* gaseous MeSH, name: methanethiol: G0W0@ωB97X-D3(BJ)//ωB97X-D3(BJ) (remark: not checked against measurements) binding energy of occupied level 6 (counted from the highest, with levels of like energy grouped) 21.1 eV, binding energy of occupied level 7 (counted from the highest, with levels of like energy grouped) 24.7 eV